Calculations on atomic O adsorbed on H-covered Ru(0001) (1 ML H in fcc sites) (adsorbate loading of 0.99 per nm²) with rev-vdW-DF2 (remark: at best metastable, as a reacted form is lower in r2SCAN+rVV10; a bond of the surface opens) yield a shortest O-Ru bond length between adsorbate and surface of 1.99 Å.